| crystal | space group | case | functional | remark | result |
|---|---|---|---|---|---|
| substitutional Co on the Al sublattice at the Σ9 (221)/[1-10] STGB in CsCl-type NiAl | - | 0.74 nm² per solute atom | DFT (PBEsol) | not checked against measurements | E_seg,min (from a substitutional site in bulk NiAl, negative if bound) -0.29 eV |
| α-Al2O3 | R-3c | Zn on Al's site next to interstitial Cu, in its lowest form at each charge | HSE06 hybrid DFT | not checked against measurements | (+/0) charge transition level above the VBM 3.21 eV; pressure coefficient of ε(+1/0) − E_V 5 meV/GPa; pressure derivative of the (+1/0) level depth below the conduction-band minimum 46 meV/GPa |